Simulation summary

Formula	Symmetry	Case	Functional	Remark	Substitution energy [eV]
CdCuAgGeSe4	I-4	substitutional Ni impurity at the Ag site, 1 out of 4	r²SCAN	-	0.43
Mg3BN3	P4/mmm	substitutional Sn impurity at the B site, 1 out of 4	HSE06	doubtful: it includes the strain energy of another functional's geometry	6.54